When Ta2Nb2CN [P3m1] is calculated with r2SCAN, the average DOS within approximately ±0.2 eV of the Fermi level is 0.381 states/eV per atom.
When a (10-10) slab of V2GaC [P63/mmc] (7.5 Å film) is calculated with HISS, the average DOS within approximately ±0.2 eV of the Fermi level is 0.397 states/eV per atom.